Calculated properties

HISS run on tetragonal Fe4Rh5Zn(101) surface (space group P4/mmm), 11.6 Å film finished: DOS within ~0.2 eV of EF = 0.160 states/eV per atom, spin polarization near the Fermi level = 13.73 %, largest on-site spin moment = 3.732 μ_B
r2SCAN meta-GGA run on tetragonal ordered InP0.5As0.25Sb0.25 (space group P-4m2), Se_{Sb} center, 1 in 4 finished: a-axis lattice constant = 4.319 Å, lattice parameter c = 12.26 Å, mean distance between the dopant and its 4 nearest neighbours = 2.753 Å, ΔV_atom/V_atom = -0.160 %
r2SCAN+SOC run on hexagonal Ag6InSn (space group P-6m2), Sb_{Sn} center, 1 in 6 finished: DOS within ~0.4 eV of EF = 0.279 states/eV per atom
HSEsol run on orthorhombic TaIrSi (space group Pnma), Cd_{Ta} center, 1 in 8 finished: DOS within ~0.4 eV of EF = 0.238 states/eV per atom